Computed values

V substituting for Ti (site 2 of 2) in BaSrTi2O6 (Pm) (25% V) was studied in PBEsol, where its lattice constant a equals 3.922 Å, its lattice constant b equals 3.926 Å, its lattice constant c equals 7.843 Å, its mean distance from the doped site to its 6 nearest neighbours equals 1.929 Å and its change in volume per atom equals -1.969 %.